Calculated properties

cubic ReTe3 [Im-3] was studied in r²SCAN+rVV10, where its theoretical density equals 8.83 g/cc, its decomposition energy (negative if stable) equals 233 meV per atom, its cohesion energy equals 3.80 eV per atom and its DOS(EF) equals 0.71 per eV per atom.

tetragonal BaMn4FeGe2Sb [P4mm] was studied in DFT (r2SCAN), where its surface energy of the most stable facet and termination equals 0.96 J/m^2 and its WF of the most easily formed facet in its most stable termination equals 2.84 eV.

Within DFT (r2SCAN), Co5Pt4 [P4/mmm] is found to have a magnetic moment per atom of 1.30 μ_B/atom.

The (110) surface of Zn2SeS [I-42d] was studied in DFT (r2SCAN), where its surface energy equals 0.48 J/m^2.

Within r²SCANh, monoclinic LiTaO2 [Cm] is found to have an atomic volume of 9.8 A^3/atom.

Within DFT (r2SCAN), monoclinic Al17P18H3 [Cm] is found to have a shear modulus G of 45 GPa and a Young's modulus E of 114 GPa.

Ba5Sr3Ca8Si8 [P4mm] was studied in r²SCAN+rVV10, where its atomic volume equals 32.5 A^3/atom.

cubic KBaBiHfO6 [F-43m] was studied in DFT (r2SCAN), where its atomic volume equals 14.5 A^3/atom.

Within DFT (r2SCAN), monoclinic lanthanum dititanate [P2_1] is found to have a shear modulus G of 69 GPa and a Young's modulus E of 179 GPa.

Within DFT (r2SCAN), the (111) surface of ZrNiB2 [Cmcm] (no spin) is found to have a surface energy of 2.77 J/m^2.

The (100) surface of Ca3Ga2Te2O12 [I41/acd] was studied in DFT (r2SCAN), where its surface energy equals 0.95 J/m^2.

The (10-1) surface of monoclinic Tl3CdICl4 [C2/m] was studied in r²SCAN+rVV10, where its surface energy equals 0.23 J/m^2.